DFT results

Crystal; Case; Theory; d_Pd–O (newly formed bond, final state) [Å]
hydroxylated α-cristobalite SiO₂(101) (single silanols, 4.9 OH/nm²); reaction O-H* + Pd(acac)2 → O-Pd(acac)* + Hacac (first ligand exchange), cell area 1.63 nm²; r2SCAN+rVV10; 1.96